{"formula": "ordered Mo0.25W0.75Te2", "case": "atomically thin sheet", "xc": "PET-OMat-S (machine-learned potential)", "remark": "doubtful: the cell and its end members may not have kept one structure", "ΔE_mix vs. isostructural 2D MoTe2 and 2D WTe2 [meV per atom]": -0.792}